Simulation summary

La segregant at the Σ3 (111)[1-10] STGB in bcc Mo, solute coverage of one atom per 0.69 nm² by r2SCAN (remark: this method missed its lab check) -> segregation energy from a substitutional site in bulk Mo (negative if bound) (most stable site) -2.06 eV